First-principles data

Calculations on the reaction CH3OH* + O* → CH3O* + OH* on Mo(110) precovered with 10.7 O per nm² (1.12 nm² cell) with harmonic transition-state theory on r2SCAN+rVV10//rev-vdW-DF2 (remark: the same calculation in rev-vdW-DF2 missed its lab check on clean surfaces' barriers; the layer rearranges into a lower form than its reference; the layer has a lower arrangement that the search missed; the layer rearranges into a higher form than its reference, and a lower one may exist) yield a lg(k_rev/s⁻¹) at 300 °C, site-normalised, unit coverages of 0.7.